- Sc4C3 (I-43d), -2.4% biaxial strain in the (110) plane, other dimensions held: HSE06 computed smallest direct gap 0.842 eV, energy relative to the unstrained cell 15.47 meV/atom, mean in-plane stress, positive in tension -8.093 GPa